Simulation summary

amorphous InGaZnO4 quenched at 3 K/ps, O atom (bonded to 1 In and 2 Ga; to 1 In, 2 Ga and 1 Zn without the defect; 2.75 Å from the defect) at interstitial H (charge +1; as a hydroxyl; nearest metals Ga at 2.3 Å, Ga at 2.7 Å, In at 2.8 Å, Zn at 2.9 Å and In at 3.0 Å)
functional: r²SCAN
remark: not checked against measurements; a learned potential made the glass; includes a lasting rearrangement of the glass; without the cell's charged background, about 0.2 eV higher per unit of positive charge; with the core hole its sign may differ
initial-state chemical shift of the O 1s binding energy from its mean in the defect-free film: 0.12 eV
O 1s binding energy shift in the initial-state approximation, relative to the same atom without the defect: 0.15 eV

interstitial H near the interface of nitrided SiO2 on 4H-SiC(11-20), 5.3 Å into the 4H-SiC from interface 2, bonded to 1 C + 1 Si at charge +1, bonded to 4 Si at charge -1
functional: r²SCAN
remark: one site in one model; a metastable level in HSE06; the same calculation in HSE06 missed its lab check
trap energy E_T − E_V for the +1/0 transition, with E_V of 4H-SiC: 1.97 eV

gas-phase abstraction Ru(dmpd)2 + H → Ru(CH3C(CH2)CHC(CH2)CH2)(dmpd) + H2, dmpd: 2,4-dimethylpentadienyl
functional: ωB97X-D3(BJ)
entropy of activation at 298 K with respect to the free reactants (doublet channel, 1 bar standard state): -91.5 J/(mol K)
change in zero-point energy on going from the free reactants to the doublet transition state: -6.4 kJ mol⁻¹

gaseous InCpCl2, name: dichloro(cyclopentadienyl)indium
functional: ωB97M-V//ωB97X-D3(BJ)
cation relaxation energy (E_rearranged − E_neutral geometry): -0.67 eV
anion energy change on relaxation from the neutral geometry (with rearrangement): -1.48 eV

gaseous CFBr3, name: tribromofluoromethane
functional: binary-encounter-Bethe (BEB) theory on Hartree-Fock orbitals with an ωB97M-V threshold
remark: not checked against measurements
Maxwellian-averaged ionization rate coefficient at an electron temperature of 2 eV: 2.9e-16 m³/s
Maxwellian-averaged ionization rate coefficient at an electron temperature of 3 eV: 2.6e-15 m³/s
Maxwellian-averaged ionization rate coefficient at an electron temperature of 5 eV: 1.8e-14 m³/s
Maxwellian-averaged ionization rate coefficient at an electron temperature of 10 eV: 9.5e-14 m³/s

Rh(C2H4)2(acac) on Rh(111), acac: acetylacetonate
functional: detailed balance with unit sticking on optB88-vdW//rev-vdW-DF2
remark: the same calculation in rev-vdW-DF2 missed its lab check on binding energies
log10(k_des/s⁻¹) at 200 °C: -6.4
log10(k_des/s⁻¹) at 300 °C: -1.8
log10(k_des/s⁻¹) at 400 °C: 1.4

gas-phase dissociative electron attachment e⁻ + EtNH2 → CH2NH2⁻ + CH3, parent molecule: ethylamine
functional: PBE0-D3(BJ)//ωB97X-D3(BJ)
remark: not checked against measurements
thermochemical threshold at 0 K: 4.08 eV

monoclinic HfO2 [P21/c], interstitial Co, charge +1, spin 1, about Ci symmetry, nucleus: O with 1 Co at 2.04 Å and 3 Hf at 2.11 to 2.15 Å, 2.04 Å from the atom with the most spin, mean of 2 alike
functional: r²SCAN on HSE06 geometries
¹⁷O quadrupole coupling constant: 1.89 MHz
spin-up minus spin-down electron count in the atom's Voronoi cell: 0.030 electrons

monoclinic HfO2(010) between TiN(001) electrodes with 7.5 more O per nm², O atom (bonded to 4 Hf at 2.06 to 2.38 Å; 4.5 Å into the monoclinic HfO2(010) from the electrode's outer plane) in a stack
functional: r²SCAN
remark: one small model of the interface
O Bader charge (ground state): -1.38 e
screening charge (electrons gained) on the core-hole atom in bands within roughly 1 eV of E_F: 0.00

reaction Ta(N(CH3)2)4(NH)* → Ta(N(CH3)2)4N* + H* on N-terminated ε-TaN(10-11)
functional: RPBE//rev-vdW-DF2
intrinsic activation energy of the surface step, from the adsorbed reactant: 0.75 eV

OH-terminated amorphous SiO2 (4.1 OH/nm²), reaction O-H* + (O)2SiH(NMe2)* → (O)3SiH* + HNMe2 (later ligand exchange; following O-H* + SiH(NMe2)3 → O-SiH(NMe2)2* + HNMe2 and then O-H* + O-SiH(NMe2)2* → (O)2SiH(NMe2)* + HNMe2; the grafted Si is bonded to two O of the surface), surface supercell of 1.45 nm²
functional: rev-vdW-DF2//r²SCAN+rVV10
remark: not checked against measurements; may be largely strain; one patch of a glass that a learned potential made
reaction energy to the separated products: 1.66 eV
energy of reaction to the adsorbed products (desorption not included): 0.16 eV
E_des (product): 1.49 eV

Ca+Mo co-substituted HfO2 with the tetragonal P42/nmc structure (cation-site fractions: 6.25% Ca, 6.25% Mo), zero pressure, one Hf28Ca2Mo2O64 SQS
functional: HSE
remark: not checked against measurements; the tetragonal cell is distorted, and is tetragonal only on average
smallest pseudocubic lattice constant: 5.087 Å
pseudocubic lattice parameter b_pc, with a_pc ≤ b_pc ≤ c_pc: 5.117 Å
largest pseudocubic lattice parameter: 5.180 Å

titanium nitride [Fm-3m], aluminum atoms randomly occupying titanium lattice sites, 5.8 defects per 100 lattice sites, i.e. 12% of the Ti sublattice
functional: GGA-PBEsol
typical nearest-neighbour Al–Al separation: 2.92 Å
typical nearest-neighbor distance from Al to Ti: 2.97 Å
typical nearest-neighbor distance from Al to N: 2.02 Å
typical nearest-neighbour Ti–Ti separation: 2.93 Å
typical nearest-neighbor distance from Ti to N: 2.08 Å
typical nearest-neighbour N–N separation: 2.91 Å

bare Cu(111), C atom (in C2H5S; bonded to 3 H and C) of the adsorbed product of the step EtSH → SEt* + H* (EtSH dissociates at a bond to H), coverage 1.14 per nm²
functional: RPBE ΔSCF on r²SCAN+rVV10 geometries
remark: its lab check passed, but had no case like this; the product may have lower forms
E_B(C 1s) (E_F = 0, calibrated to one experimental line): 284.64 eV

gaseous Mg(NH2)(OiPr), name: amido(isopropoxo)magnesium
functional: ωB97X-D3(BJ)
ZPE: 3.329 eV

self-trapped holes (a peroxide at charge +2) in amorphous In-Ga-Zn oxide (In:Ga:Zn = 1:3:6), on atoms within a few Å of an O site at the top of the valence band, originally bonded to Zn at 1.87 Å, Zn at 1.91 Å, Zn at 1.92 Å
functional: HSE
remark: a learned potential made the glass; not checked against measurements, and a related check on crystals missed; a single hole may be bound too weakly; one site in one model
effective correlation energy U: -0.01 eV